DFT results

* a-InGaZnO (In:Ga:Zn = 3:1:1), O atom (bonded to 3 In and 1 Ga; 2.78 Å from the defect) at an O vacancy with one H 4.0 Å away (charge -1; as H on metal; the missing O was bonded to 2 In and 2 Zn; the metals nearest to the vacant site are Ga at 1.6 Å, In at 1.6 Å, Zn at 2.1 Å, Ga at 3.2 Å and Zn at 3.4 Å): LAK on r2SCAN geometries (remark: such values missed their lab check; a learned potential made the glass; it may ionize in a larger cell; metals trap two of the electrons, and in HSE06 such forms are almost never as stable as charge +1; the sign means little, as η is near 1) ¹⁷O QCC (C_Q) -1.16 MHz
* amorphous In-Ga-Zn oxide (In:Ga:Zn = 3:2:1), O atom (bonded to 1 In, 2 Ga and 1 Zn; 3.03 Å from the defect) at interstitial H (charge -1; as a hydroxyl; nearest metals Ga at 2.4 Å, Ga at 2.5 Å, Zn at 2.5 Å, In at 2.7 Å and In at 2.7 Å): r2SCAN (remark: such values missed their lab check; a learned potential made the glass; it may ionize in a larger cell; metals trap two of the electrons, and in HSE06 such forms are almost never as stable as charge +1) ¹⁷O QCC (C_Q) -2.67 MHz, quadrupolar asymmetry parameter ηQ 0.75
* a-InGaZnO (In:Ga:Zn = 2:1:3), O atom (bonded to 2 In and 2 Zn at 2.04 to 2.16 Å), defect-free, quenched sample 5: HSE06 on r2SCAN geometries (remark: such values missed their lab check; a learned potential made the glass) ¹⁷O QCC (C_Q) 3.58 MHz
* non-crystalline In-Zn oxide of metal composition In:Zn = 1:1, O atom (bonded to 1 In and 2 Zn; 2.74 Å from the defect) at interstitial H (charge +1; as a hydroxyl; nearest metals In at 2.4 Å, Zn at 2.4 Å, In at 2.7 Å, Zn at 2.7 Å and In at 2.7 Å): r2SCAN (remark: such values missed their lab check; a learned potential made the glass) ¹⁷O QCC (C_Q) 2.19 MHz, quadrupolar asymmetry parameter ηQ 0.18
* a-InGaZnO (In:Ga:Zn = 1:3:6), O atom (bonded to 1 In and 2 Ga at 1.84 to 2.14 Å), defect-free, quenched sample 6: r2SCAN (remark: such values missed their lab check; a learned potential made the glass) ¹⁷O QCC (C_Q) 5.19 MHz, quadrupolar asymmetry parameter ηQ 0.29
* amorphous In-Zn oxide (In:Zn = 1:2), O atom (bonded to 3 In; 2.86 Å from the defect) at an O vacancy holding two H (charge 0; as two H on metals; the missing O was bonded to 2 In and 2 Zn; nearest metals Zn at 1.9 Å, In at 2.4 Å, Zn at 2.6 Å, In at 2.8 Å and Zn at 3.0 Å): LAK on r2SCAN geometries (remark: such values missed their lab check; a learned potential made the glass) ¹⁷O QCC (C_Q) 4.61 MHz
* non-crystalline In-Ga oxide of metal composition In:Ga = 1:2, O atom (neighbours Ga at 1.89 Å (which has 4 O), Ga at 1.91 Å (4 O), Ga at 1.92 Å (4 O); 1.83 Å from the defect) at an O vacancy holding one H (charge +1; as H on metal; the missing O was bonded to 1 In and 3 Ga; nearest metals Ga at 1.9 Å, Ga at 1.9 Å, Ga at 2.2 Å, In at 2.3 Å and Ga at 3.4 Å): LAK on r2SCAN geometries (remark: such values missed their lab check; a learned potential made the glass) ¹⁷O QCC (C_Q) 4.77 MHz, quadrupolar asymmetry parameter ηQ 0.46
* non-crystalline In-Ga oxide of metal composition In:Ga = 2:1, O atom (bonded to 3 In and 1 Ga; 2.58 Å from the defect) at an O vacancy holding one H (charge +1; as H on metal; the missing O was bonded to 2 In and 1 Ga; nearest metals Ga at 1.9 Å, In at 2.1 Å, In at 2.4 Å, Ga at 3.0 Å and In at 3.1 Å): LAK on r2SCAN geometries (remark: such values missed their lab check; a learned potential made the glass) ¹⁷O QCC (C_Q) 1.62 MHz
* amorphous Ga-Zn oxide (Ga:Zn = 1:1), O atom (bonded to 3 Ga; to 2 Ga without the defect; 3.59 Å from the defect) at an O vacancy holding one H (charge +1; as H on metal; the missing O was bonded to 2 Ga and 1 Zn; nearest metals Zn at 1.9 Å, Ga at 2.0 Å, Ga at 3.1 Å, Zn at 3.3 Å and Zn at 3.5 Å): r2SCAN (remark: such values missed their lab check; a learned potential made the glass; the sign means little, as η is near 1) ¹⁷O QCC (C_Q) 5.41 MHz, quadrupolar asymmetry parameter ηQ 0.97
* amorphous In-Zn oxide (In:Zn = 2:1), O atom (bonded to 4 In; 3.48 Å from the defect) at an O vacancy holding one H (charge +1; as H on metal; the missing O was bonded to 2 In and 2 Zn; nearest metals Zn at 2.2 Å, Zn at 2.3 Å, In at 2.3 Å, In at 2.6 Å and In at 3.0 Å): HSE06 on r2SCAN geometries (remark: such values missed their lab check; a learned potential made the glass) ¹⁷O QCC (C_Q) -2.14 MHz
* non-crystalline In-Zn oxide of metal composition In:Zn = 5:1, O atom (bonded to 2 In and 2 Zn; 3.31 Å from the defect) at an O vacancy holding one H (charge -1; as H on metal; the missing O was bonded to 4 In; nearest metals In at 1.9 Å, In at 2.0 Å, In at 2.3 Å, In at 2.9 Å and Zn at 3.7 Å): r2SCAN (remark: such values missed their lab check; a learned potential made the glass; it may ionize in a larger cell; metals trap two of the electrons, and in HSE06 such forms are almost never as stable as charge +1) ¹⁷O QCC (C_Q) -3.16 MHz, quadrupolar asymmetry parameter ηQ 0.76
* a-InGaZnO (In:Ga:Zn = 2:3:1), O atom (bonded to 3 In and 1 Zn; 3.38 Å from the defect) at an O vacancy (charge +2; the missing O was bonded to 3 In; nearest metals In at 2.2 Å, In at 2.4 Å, In at 2.7 Å, Ga at 2.8 Å and Zn at 3.3 Å): HSE06 on r2SCAN geometries (remark: such values missed their lab check; a learned potential made the glass) ¹⁷O QCC (C_Q) -2.35 MHz
* amorphous Ga2O3, O atom (bonded to 3 Ga; 2.76 Å from the defect) (the lower in coupling of 2 such) at an O vacancy holding one H (charge +1; as H on metal; the missing O was bonded to 3 Ga; nearest metals Ga at 1.9 Å, Ga at 2.2 Å, Ga at 2.6 Å, Ga at 2.7 Å and Ga at 2.9 Å): LAK on r2SCAN geometries (remark: such values missed their lab check; a learned potential made the glass) ¹⁷O QCC (C_Q) 4.34 MHz
* amorphous InGaZnO4 with a low mass density of 4.75 g cm⁻³, O atom (bonded to 2 In, 1 Ga and 1 Zn; 3.62 Å from the defect) at an O vacancy (charge +2; the missing O was bonded to 3 In and 1 Ga; nearest metals In at 2.0 Å, In at 2.2 Å, Ga at 2.4 Å, In at 2.8 Å and Zn at 3.6 Å): LAK on r2SCAN geometries (remark: such values missed their lab check; a learned potential made the glass; includes a lasting rearrangement of the glass) ¹⁷O QCC (C_Q) 2.86 MHz
* non-crystalline In-Ga oxide of metal composition In:Ga = 1:5, O atom (bonded to 3 Ga; 2.86 Å from the defect) at an O vacancy holding one H (charge -1; as H on metal; the missing O was bonded to 3 Ga; nearest metals Ga at 1.4 Å, Ga at 1.9 Å, Ga at 2.0 Å, Ga at 3.2 Å and Ga at 3.5 Å): LAK on r2SCAN geometries (remark: such values missed their lab check; a learned potential made the glass; metals trap two of the electrons, and in HSE06 such forms are almost never as stable as charge +1) ¹⁷O QCC (C_Q) 4.96 MHz
* non-crystalline Ga-Zn oxide of metal composition Ga:Zn = 5:1, O atom (bonded to 2 Ga and 1 Zn; 2.77 Å from the defect) at an O vacancy holding one H (charge -1; as H on metal; the missing O was bonded to 3 Ga; nearest metals Ga at 1.5 Å, Ga at 1.5 Å, Ga at 1.8 Å, Ga at 3.3 Å and Ga at 3.5 Å): LAK on r2SCAN geometries (remark: such values missed their lab check; a learned potential made the glass; metals trap two of the electrons) ¹⁷O QCC (C_Q) 5.08 MHz